First-principles data

Compound, Symmetry, Functional, Calculated direct band gap [eV]
CsHgI2Br, Pbam, DFT-HSE06, 1.71
Cu3NbS4, I222, DFT-HSE06, 2.43
F₃P, "Pnma, no. 62", DFT-HSE06, 7.28
C₂Cl₉I₅, "P1, no. 1", DFT-HSE06, 2.40